| compound | symmetry | system | theory | remark | work function φ [eV] |
|---|---|---|---|---|---|
| Zr2Ni7 | C2/m | (001) surface, 17.9 Å film | hybrid DFT (HSE06) | - | 4.70 |
| CaCoSb2 | P4/nmm | (101) surface, 7.8 Å film | vdW-DF | doubtful | 4.05 |
| (1 1 0)-oriented PdNi4 surface | I4/mmm, No. 139 | 9.0 Å film | DFT-PBEsol | - | 5.06 |
| CoIn8 | P-62m | (10-10) surface, 13.5 Å film | DFT-PBEsol | - | 4.13 |
| (0 1 0)-oriented Ni3CuSn3 surface | Cm, No. 8 | 8.1 Å film | r²SCAN+rVV10 | - | 4.58 |
| (10-10)-oriented Zr2Ni4GaSb surface | P-3m1, No. 164 | 10.7 Å film | DFT (r2SCAN) | - | 3.60 |
| (0 0 1)-oriented Ag4SnSe5 surface | I4/m, No. 87 | 8.2 Å film | DFT-PBEsol | - | 4.85 |
| K2AlF6 | - | (10-10) film, about 10 Å thick (on the ordered crystal's own axes), with Cs for the outermost K | DFT (LDA) | - | 7.02 |